Computed values

a-InGaZnO4 (cooling rate 3 K/ps), O atom (bonded to 3 In and 1 Zn; 3.68 Å from the defect) at interstitial H (charge -1; as a hydroxyl; nearest metals Ga at 2.3 Å, Zn at 2.5 Å, Zn at 2.6 Å, In at 3.0 Å and Zn at 3.1 Å)
functional: HSE06 on r²SCAN geometries
remark: such values missed their lab check; a learned potential made the glass; it may ionize in a larger cell; metals trap two of the electrons, and in HSE06 such forms are almost never as stable as charge +1
quadrupole coupling C_Q of ¹⁷O: -2.26 MHz